Computed values

DFT (r2SCAN) predicts that monoclinic AgNa3S6U2 (#12) has a ΔEf of -1.52 eV per atom.
hybrid DFT (HSE06) gives monoclinic Cl4CsInTl2 (#10) a computed band gap of 3.06 eV.
DFT (r2SCAN) gives monoclinic AsRuTe (#14) a m*_DOS (electrons) of 1.8 mₑ, a Nc at 300 K of 6.2e+19 per cm³, a CB1–CB2 separation of 0.54 eV, a valence-band hole effective mass of 0.69 mₑ, a hole DOS effective mass of 0.75 mₑ and a valence band effective density of states Nv at 300 K of 1.6e+19 per cm³.
r2SCAN+rVV10 predicts that triclinic BrI4Rb (#2) has a Br quadrupolar coupling constant CQ (absolute value) of 221 MHz and a position of the highest-frequency peak in the bromine NQR spectrum of 113 MHz.